First-principles data

- NaAg2 (Fd-3m), neutral Na vacancy, 24-atom cell: PBEsol electronic density of states near the Fermi level (within about 0.4 eV) 0.275 states/eV per atom
- AcN (No. 186), La substituting for Ac (La_{Ac}), 1 out of 18: PBEsol electronic density of states near the Fermi level (within about 0.4 eV) 0.100 states/eV per atom